Simulation summary

r²SCAN predicts that AgPd6Ba2Sb (space group C2/m) has a D(EF) of 0.36 per eV per atom. r²SCAN predicts that CaMg2Ge2 (space group P4/nmm) has a D(EF) of 0.25 per eV per atom.